Simulation summary

| Compound | Space group | Case | Functional | Result | measured |
|---|---|---|---|---|---|
| Ti4Fe3Rh4Sn4 | P-43m | - | r2SCAN | G 66 GPa; modulus of elasticity 173 GPa | - |
| Li2Hg2O2(O2) | #2 | - | r2SCAN | K0 56 GPa | - |
| Ti3BC2 (131) | #63 | - | r2SCAN | γ_surf 2.39 J/m2 | - |
| LaMn2SnBi5 intermetallic | #156 | - | r2SCAN+rVV10 | V/N 29.6 Å³/atom | - |
| NbNiAs | Pnma | - | PBEsol | K0 211 GPa | - |
| LiNbO3-type MnTiO3 | - | - | r2SCAN | maximum altermagnetic spin splitting 0.06 eV; energy gain of the most stable altermagnetic configuration over the lowest non-altermagnetic one 4.7 meV per magnetic atom | - |
| Fe2CoNi | Fm-3m | double counting: fixed, bands: pbesol, kelvin: 600 | PBEsol+DMFT at 600 K with a fixed double counting | magnetic-ion share of the DMFT DOS at the gap edge where that share is smaller (0 if gapless or if a wide band sets the gap) 0.00 %; mean long-time local moment on iron in dynamical mean-field theory 2.45 μ_B | - |
| Y2CoNi9 intermetallic | #71 | - | r2SCAN | net magnetic moment μ 0.42 μB per atom | - |
| bismuth scandium iridium oxide BiScIrO6 | #150 | - | r2SCAN+rVV10 | largest atomic magnetic moment 0.94 μ_B; spontaneous magnetization 0.00 T | - |
| lithium aluminum hydride LiAlH4 | #62 | - | r2SCAN | E_f -0.19 eV/atom | LiAlH4 (P21/c): formation enthalpy = -28.5 kcal/mol (298 K) |
| CrHfF6 | I4/mmm | - | r2SCAN | crystallographic density Dx 4.15 g/cc; formation energy ΔEcp relative to the most competing phases 53 meV per atom; crystal binding energy relative to isolated atoms 5.42 eV/atom | - |
| magnesium tungsten oxide MgW3O8 | #10 | - | r2SCAN+U | stabilisation energy of spiral magnetic order with respect to the lowest-energy collinear order 0.0 meV per magnetic atom; twist rate of the spin spiral 0 ° per nm; spin-spiral turn angle between the closest neighbors that turn, measured from collinear alignment 0.00 degrees; fraction of the spin-twist energy cost canceled by competing exchange interactions 50 % | - |
| vanadium manganese germanide V2Mn3Ge | #65 | - | r2SCAN | K0 106 GPa | - |
| Sr3Cu2WO9 | P-3m1 | - | r2SCAN+U | V/N 11.9 Å³/atom | - |
| (BF3)(PF3) | #19 | - | r2SCAN+rVV10 | V/N 13.9 Å³/atom | - |
| lithium iron selenide LiFeSe2 | #1 | - | r2SCAN+rVV10 | largest atomic magnetic moment 3.49 μ_B; spontaneous magnetization 0.00 T; energy advantage of parallel spin alignment over the best alternative arrangement -415 meV per magnetic atom | - |